Calculated properties

DD-PBE0 on HSE06 geometries gives a magnesium monovacancy in MgO (magnesium oxide) (charge +2, spin 2, about D4h symmetry, nucleus: Mg with 6 O at 2.06 to 2.11 Å, 4.74 Å from the atom with the most spin, mean of 2 alike) (remark: HSE06, which gave the structure, may spread the hole too far) a ²⁵Mg NQCC of -1.69 MHz and a net spin within the atom's Voronoi cell of 0.002 electrons.

PBEsol on HSE06 geometries gives a substitutional magnesium impurity at the silicon site adjacent to a substitutional nitrogen impurity at the oxygen site in low quartz (silica) (charge +2, spin 1/2, about C1 symmetry, nucleus: Mg with 4 O at 1.82 to 2.14 Å, part of the defect, 2.88 Å from the atom with the most spin) (remark: the sign means little, as η is near 1) a ²⁵Mg NQCC of 16.1 MHz.

PBEsol on HSE06 geometries gives a substitutional magnesium impurity at the aluminum site adjacent to a hydrogen interstitial in alpha-aluminum oxide (charge -1, spin 1/2, about C3 symmetry, nucleus: Mg with 1 H at 1.90 Å and 6 O at 1.99 to 2.07 Å, part of the defect, 1.9 Å from the atom with the most spin) (remark: this charge is never the stable one) a ²⁵Mg NQCC of -0.13 MHz and a net spin within the atom's Voronoi cell of 0.008 electrons.